Computed values

r²SCAN + T-matrix and Boltzmann transport gives Ta on Al's site in wurtzite AlN (P63mc) (charge +1, 1 unpaired electron, no free-carrier scattering, 1e20 defects/cm³, averaged over directions) (remark: this method missed its lab check on dopants that give free carriers; the defect's scattering is probably a little low; leaves out scattering by the defect's spin or reorientation; the force constants are rough) a reduction in lattice thermal conductivity at 300 K of 70 % and an added lattice thermal resistivity Δ(1/κL) at 300 K of 6.9 m K/kW. r²SCAN + T-matrix and Boltzmann transport predicts that a Ce-for-Ga substitution (Ce_{Ga}) in GaInO4Zn (R3m) (ordered approximant, 1e20 defects/cc, each with charge +1, excl. free-carrier scattering, directional avg.) (remark: this method missed its lab check on dopants that give free carriers; the defect's scattering is probably a little low; the real, disordered material conducts heat much less well; probably a little high, from the phonon mesh) has a reduction in lattice thermal conductivity at 300 K of 21 % and an added lattice thermal resistivity Δ(1/κL) at 300 K of 11 m K/kW. r²SCAN + T-matrix and Boltzmann transport predicts that a Ta-for-Al substitution (Ta_{Al}) in zinc-blende AlP (F-43m) (charge state +2, free-carrier scattering neglected, defect concentration 1 × 10²⁰ cm⁻³) (remark: this method missed its lab check on dopants that give free carriers; the defect's scattering is probably a little low) has a reduction in lattice thermal conductivity at 300 K of 69 % and an added lattice thermal resistivity Δ(1/κL) at 300 K of 21 m K/kW. HSE06 (partly with r²SCAN force constants) + T-matrix and Boltzmann transport predicts that substitutional Mn on the C site in 4H-SiC (P63mc, hexagonal) (4H, C(k) site, charge state +1, 2 unpaired electrons, off-center Mn resembling an interstitial-vacancy pair, free-carrier scattering neglected, defect concentration 1×10²⁰ cm⁻³, directionally averaged) (remark: the same calculation in r2SCAN missed its lab check on dopants that give free carriers; the defect's scattering is probably a little low; leaves out scattering by the defect's spin or reorientation; from a small supercell, whose images affect the defect strongly) has a reduction in lattice thermal conductivity at 300 K of 66 % and an added lattice thermal resistivity Δ(1/κL) at 300 K of 4.1 m K/kW. HSE06 (partly with r²SCAN force constants) + T-matrix and Boltzmann transport predicts that Co on B's site in BN (F-43m) (neutral, 2 unpaired electrons, 1e20 defects/cm³) (remark: the same calculation in r2SCAN missed its lab check; leaves out scattering by the defect's spin or reorientation; rough, as its electronic state depends on the k-points; the force constants are rough) has a reduction in lattice thermal conductivity at 300 K of 70 % and an added lattice thermal resistivity Δ(1/κL) at 300 K of 2.5 m K/kW. HSE06 (partly with r²SCAN force constants) + T-matrix and Boltzmann transport predicts that substitutional Ca (Ca_{C}) in C (Fd-3m) (q = +2, S = 2/2, without phonon–carrier scattering, n_def = 1×10²⁰ cm⁻³) (remark: the same calculation in r2SCAN missed its lab check on dopants that give free carriers; leaves out scattering by the defect's spin or reorientation; may not be converged in the phonon mesh; rough, as its spin state depends on the k-points) has a reduction in lattice thermal conductivity at 300 K of 81 % and an added lattice thermal resistivity Δ(1/κL) at 300 K of 1.6 m K/kW. r²SCAN + T-matrix and Boltzmann transport gives a Re-for-Ga substitution (Re_{Ga}) in wurtzite GaN (1 × 10^20 defects per cm^3, each with charge +2 and 2 unpaired electrons, no scattering by free carriers, mean over crystal directions) (remark: this method missed its lab check on dopants that give free carriers; the defect's scattering is probably a little low; leaves out scattering by the defect's spin or reorientation) a reduction in lattice thermal conductivity at 300 K of 63 % and an added lattice thermal resistivity Δ(1/κL) at 300 K of 7.0 m K/kW.